Calculated properties

PBE0-D3(BJ) on r2SCAN+rVV10 geometries run on Zn₂SiO₄ in the amorphous state, reaction Zn-O + HCl → Zn-Cl + H-O of one molecule with one Zn-O bond, one typical reaction site, bond length 1.87 Å, first shell of the attacked Zn: 4 O, of the leaving O: 1 Si and 2 Zn at 111° and 127° to the bond (remark: a learned potential made the glass; the molecule falls apart with no barrier; the attacked bond doesn't fully break) finished: computed Γ-point band gap of the product supercell = 4.70 eV
optB88-vdW//rev-vdW-DF2 run on the reaction Rh(cod)(Cp)* → Rh(Cp)* + cod* on Rh(111) precovered with 10.2 H per nm², 1.57 nm² cell, cod: 1,5-cyclooctadiene (remark: the same calculation in rev-vdW-DF2 missed its lab check on clean surfaces' barriers; DFT didn't follow the whole path) finished: intrinsic activation energy of the surface step, from the adsorbed reactant = 1.49 eV
r2SCAN+rVV10 run on (0001)-cut slab of B4 (wurtzite, P63mc) GaN with 10 cationic layers and vacuum on both sides, 2×2 supercell, 3 OH⁻ adsorbed on the positive surface and as many H⁺ on the negative surface per 35 Å² cell (remark: not checked against measurements) finished: mean bond length ⟨d⟩ between NH and its 3 cation neighbours on the face with positive bound charge = 2.05 Å, average Bader charge q_B of NH bridging 3 cations on the positively polarised face = -1.05 e, mean bond length ⟨d⟩ between NH₂ and its 2 cation neighbours on the face with positive bound charge = 2.06 Å, average Bader charge q_B of NH₂ bridging 2 cations on the positively polarised face = -0.54 e
r2SCAN-D4/SMD//B3LYP-D4 run on the aqueous cleavage of the Si-O bond of SiH(CH3)2-OSiH3 (a cluster model of a silylated oxide or low-k film) by HF with H3O⁺, 3 further explicit waters, etchant at 1 mol/L, its parts already together, direct path with no adduct (remark: this method missed its lab check) finished: ΔG‡ at 25 °C (maximum rise in G from the reactants or any prior minimum) = 71.5 kJ mol⁻¹, lg(k/s⁻¹) per bond from Eyring theory at 25 °C and c(preassociated etchant) = 1 mol/L = 0.3
G0W0@ωB97X-D3(BJ)//ωB97X-D3(BJ) run on gaseous GeCl2(NCMe), name: (acetonitrile)dichlorogermanium finished: binding energy of occupied level 7, counted from the highest, with levels of like energy grouped = 13.8 eV, binding energy of occupied level 8, counted from the highest, with levels of like energy grouped = 14.6 eV, binding energy of occupied level 9, counted from the highest, with levels of like energy grouped = 17.0 eV, binding energy of occupied level 10, counted from the highest, with levels of like energy grouped = 17.1 eV, binding energy of occupied level 11, counted from the highest, with levels of like energy grouped = 18.5 eV
r2SCAN run on H interstitial in amorphous In-Sn-O (In:Sn = 9:1), sample #4 (153 atoms), Fermi level at the CBM, relative to ½H₂ (remark: a learned potential made the glass; the activation energy is too high, to judge by measurements on In-Ga-Zn oxides) finished: formation energy of the most stable site plus percolation barrier for migration, charge +1 = -0.36 eV
HSE06 run on β-carborundum, copper substituting for silicon (Cu_Si), 3C polytype, charge -1, spin 1, about C3v symmetry, nucleus: Si with 4 C at 1.82 to 1.90 Å, 3.03 Å from the atom with the most spin, mean of 3 alike (remark: the isotropic part lacks core polarization) finished: isotropic HFCC of ²⁹Si = -5.20 MHz, silicon-29 dipolar hyperfine coupling constant (A∥ − A_iso)/2 = -0.72 MHz
rev-vdW-DF2 run on SiHI₂ on Si-terminated TaSi₂(101̄2) with 3.9 preadsorbed N(CH₃)₂ per nm², 1.53 nm² of surface per periodic cell (remark: the layer rearranges into a higher form than its reference, and a lower one may exist) finished: shortest I-Ta distance (adsorbate I, surface Ta) = 3.03 Å, shortest Si-Ta distance (adsorbate Si, surface Ta) = 2.57 Å, minimum Si-Si bond length between adsorbate and surface = 2.72 Å, maximum I–Si bond distance in the adsorbate = 2.81 Å, intramolecular Si–H bond length of the adsorbed species = 1.51 Å
r2SCAN+rVV10 run on amorphous Al2O3 with 7.2 F per nm², etch step HCl(g) → Cl (on 1 Al) + H (on 1 O), with the surface's O-Al and O-Al parted (HCl splitting its H-Cl bond, starting over Al and O), 1.11 nm² cell (remark: one patch of a glass that a learned potential made; the surface is metastable, as it has a lower form; charges from the smooth valence density) finished: Bader effective charge of the reacting O atom at the reaction's saddle point = -1.57 e, Bader effective charge of the reacting Al atom at the reaction's saddle point = 2.52 e, Bader effective charge of the reacting Cl atom at the reaction's saddle point = -0.55 e, Bader effective charge of the reacting H atom at the reaction's saddle point = 0.48 e
PBEsol on HSE06 geometries run on cubic Y2O3 (Ia-3), Si on Y's site next to interstitial H, charge +1, spin 1/2, on the Y site with 6 O at a mean 2.28 Å, about C1 symmetry, nucleus: Si with 3 O at 1.66 to 1.67 Å, part of the defect and with the most spin (remark: this charge is never the stable one) finished: atomic spin population (Voronoi partitioning) = 0.347 electrons
RPBE on r2SCAN geometries run on clean Mo(100) surface after addition of 2.5 N/nm², recoil ejection of N from the surface, N recoil perpendicular to and away from the surface, outermost site, 5 N–Mo surface bonds, cell area 0.79 nm², 0 K (remark: the same calculation in r2SCAN missed its lab check on differences between elements' cohesive energies) finished: vertical dissociation energy for removing a neutral nitrogen atom at fixed geometry = 7.29 eV
rev-vdW-DF2 run on bare monoclinic HfO2(-111), ordered monolayer of the carboxylic acid C8H8O2 (R-COOH → RCOO* + H*, R = benzyl, H* on a surface anion) (remark: not checked against measurements; a small difference, which magnifies errors) finished: reaction energy ΔE_r per molecule inserted into the monolayer (from 2.29 to 4.58 molecules/nm², negative if downhill) = -1.5 eV